Computed values

LDA predicts that Ba3La2Y2O9 [R3] (remark: doubtful: it includes the strain energy of another functional's geometry) has an energy of mixing from Ba3Y4O9 and Ba3La4O9 in the R3 structure of -7.676 meV/atom.